Within r²SCAN+rVV10, wurtzite AlN doped with B (16.7% of all cation sites), with the dopants filling adjacent c-planes in sequence (σ = 0, Al40B8N48 cell, uniform +P → layered hexagonal → −P switching) (remark: this method missed its lab check; real films switch at far lower fields) is found to have an intrinsic coercive field from the maximum slope of the switching path, forward of 37.5 MV/cm and an intrinsic coercive field from the maximum slope of the switching path, backward of 37.9 MV/cm.

Within DFT (LDA), HfO2:Sc (Pca2₁, 6.25% cation-site substitution, 1.56% of O sites vacant for charge balance) (zero stress, one Hf30Sc2O63 SQS supercell, coherent switching path through the t-phase) (remark: the same calculation in r2SCAN+rVV10 missed its lab check; real films switch at far lower fields) is found to have an intrinsic coercive field from the maximum slope of the switching path, forward of 15.2 MV/cm and an intrinsic coercive field from the maximum slope of the switching path, backward of 14.5 MV/cm.